Simulation summary

r2SCAN run on potassium lutetium oxide KLuO2 (P6_3/mmc, #194), under +4.5% shear between [1-100] and [11-20] (remark: without LO-TO splitting) finished: highest optical phonon frequency at Γ = 512 cm-1
SevenNet-0 (machine-learned potential) run on lanthanum indium oxide La4In2O (I4/mmm, #139) (remark: without LO-TO splitting) finished: highest optical phonon frequency at Γ = 184 cm-1
PBEsol run on lanthanum zirconium cobalt silicide LaZrCo2Si2 (P-3m1, #164), biaxial ε∥ = -2%, (0001) plane (remark: without LO-TO splitting) finished: highest optical phonon frequency at Γ = 356 cm-1
r2SCAN run on Ge8Pb3Sn (Pmm2, #25), P = 1 GPa (remark: without LO-TO splitting) finished: highest optical phonon frequency at Γ = 259 cm-1
PBEsol run on Ni-In-Ag compound Ni3In2Ag (P6/mmm, #191) (remark: without LO-TO splitting) finished: highest optical phonon frequency at Γ = 250 cm-1
PET-OMat-S (machine-learned potential) run on BaSrBiI (R3m) (remark: without LO-TO splitting) finished: highest optical phonon frequency at Γ = 113 cm-1
PBEsol run on copper mercury lead sulfide Cu2HgPbS4 (I-42m, #121) (remark: without LO-TO splitting) finished: highest optical phonon frequency at Γ = 293 cm-1
PBEsol run on ClLuMoO4 (P-1, #2) (remark: without LO-TO splitting) finished: highest optical phonon frequency at Γ = 953 cm-1
HSE06 run on sodium potassium palladium carbide NaKPdC2 (P3m1, #156) (remark: without LO-TO splitting) finished: highest optical phonon frequency at Γ = 1924 cm-1
SevenNet-0 (machine-learned potential) run on ordered Mg0.4Cd0.6Se0.6Te0.4 (R3m, #160), under uniaxial strain of -1.2% in the [0001] direction (remark: without LO-TO splitting) finished: highest optical phonon frequency at Γ = 284 cm-1
PET-MAD-S 1.6 (machine-learned potential) run on Cu2MgSiTe4 (I-4, #82) (remark: without LO-TO splitting) finished: highest optical phonon frequency at Γ = 329 cm-1
HSE06 run on AsMgPSn (R3m, #160) (remark: without LO-TO splitting) finished: highest optical phonon frequency at Γ = 382 cm-1
PET-OMat-S (machine-learned potential) run on Fe5Ga (C2/m), +2.4% uniaxial strain along [010] (remark: without LO-TO splitting) finished: highest optical phonon frequency at Γ = 308 cm-1
PBEsol run on Ba-Cu-Al compound BaCu2Al (R-3m, #166), under uniaxial strain of +0.75% in the [0001] direction (remark: without LO-TO splitting) finished: highest optical phonon frequency at Γ = 323 cm-1
EAM (force field) run on Zr-Ti-Au compound Zr2TiAu (P4/mmm, #123) (remark: without LO-TO splitting) finished: highest optical phonon frequency at Γ = 231 cm-1
GAM run on cesium cobalt phosphide CsCo2P2 (I4/mmm, #139) (remark: without LO-TO splitting) finished: highest optical phonon frequency at Γ = 404 cm-1
r2SCAN run on ordered In0.25Ga0.5Al0.25P (I-4, #82) (remark: without LO-TO splitting) finished: highest optical phonon frequency at Γ = 424 cm-1
MACE-MPA-0 (machine-learned potential) run on Nb-Ru-Al compound Nb2RuAl3 (P6_3/mmc, #194) (remark: without LO-TO splitting) finished: highest optical phonon frequency at Γ = 424 cm-1
PET-OMat-S (machine-learned potential) run on magnesium mercury zinc sulfide MgHgZnS3 (Pmm2, #25) (remark: without LO-TO splitting) finished: highest optical phonon frequency at Γ = 371 cm-1
MACE-MPA-0 (machine-learned potential) run on Ti-V-Mo-Ru compound TiVMoRu (F-43m, #216) (remark: without LO-TO splitting) finished: highest optical phonon frequency at Γ = 242 cm-1
r2SCAN run on ordered Sr0.25Ca0.75Te0.5S0.5 (Cmmm, #65), biaxial ε∥ = -0.75%, (001) plane (remark: without LO-TO splitting) finished: highest optical phonon frequency at Γ = 267 cm-1
PBEsol+SOC run on Al3AsBi3In (Amm2, #38), lattice parameters set to InAl3AsSb3 values (remark: without LO-TO splitting) finished: highest optical phonon frequency at Γ = 342 cm-1
r2SCAN run on Cd3SnTe4 (I-42m) (remark: without LO-TO splitting) finished: highest optical phonon frequency at Γ = 141 cm-1
r2SCAN+D3(BJ) run on MoSTe (P-6m2) (remark: without LO-TO splitting) finished: highest optical phonon frequency at Γ = 439 cm-1